First-principles data

[r2SCAN] rhombohedral ordered In0.5Ga0.5Te (#166), Ni on the In site (Ni_In), 1 in every 7 substituted: DOS within ~0.4 eV of EF = 0.298 states/eV per atom
[PBE+D3(BJ)] Al2PAs (R3m), (11-20) surface, 5.9 Å film: electron affinity = 4.9 eV